Computed values

Q: What does PBEsol give for Fe on the Ga site in GaN (neutral charge state, spin magnetic moment 5 μ_B)?
A: The on-site spring constant k_min of iron in the most compliant direction is 16.1 eV/Å², the on-site IFC of Fe (intermediate axis) is 16.5 eV/Å² and the on-site force constant of Fe along the stiffest direction is 16.5 eV/Å².

Q: What does HSE06-D3//r2SCAN+rVV10 give for W(NtBu)2(NMe2)2 adsorbed on hydroxylated monoclinic HfO2(-111), with 2.3 terminal OH, 2.3 bridging OH and 2.3 H2O per nm² (coverage 0.57 per nm², intact) (remark: not checked against measurements)?
A: The binding energy to the surface (negative if bound) is -1.29 eV.

Q: What does transition-state theory on r2SCAN-D4//ωB97M-V give for the gas-phase reaction TaI5 + NH3 → TaI4(NH2) + HI (remark: not checked against measurements; the barrier from the reactants' complex may be much higher)?
A: The log10 k_eff (s⁻¹) per molecule at 100 Pa co-reactant pressure and 200 °C is -0.2, the log10 k_eff (s⁻¹) per molecule at 100 Pa co-reactant pressure and 300 °C is 0.3 and the log10 k_eff (s⁻¹) per molecule at 100 Pa co-reactant pressure and 400 °C is 0.6.

Task: estimate the DD-RSH-CAM result for Zn on the Hf site in ordered Hf0.5Zr0.5O2 (Cmmm).
Answer: trap level E_t − E_v (-/2-) 1.76 eV and trap depth E_c − E_t (-/2-) 4.69 eV